r²SCAN+rVV10 run on a-Ta2O5, reaction Ta-O + HF → Ta-F + H-O of one molecule with one Ta-O bond, product, from one representative scissile bond (2.07 Å) with the attacked Ta centre bound to 6 O and the leaving-group O bound to 3 Ta at 106° and 106° to the scissile bond (remark: a learned potential made the glass; other bonds change too; the attacked bond doesn't fully break) finished: Bader charge of the attacked Ta = 2.96 e, Bader charge of the leaving O = -1.31 e, Bader charge of the molecule's F = -0.78 e, Bader charge of the transferred H = 0.65 e
r²SCAN+rVV10 run on a-Ta3N5, reaction Ta-N + HF → Ta-F + H-N of one molecule with one Ta-N bond, at one 2.11 Å bond picked for a low transition state, with the attacked Ta bonded to 7 N, and the leaving N to 3 Ta at angles of 91° and 138° to the bond, before the molecule comes (remark: a learned potential made the glass) finished: Bader charge of the attacked Ta = 2.53 e, Bader charge of the leaving N = -1.47 e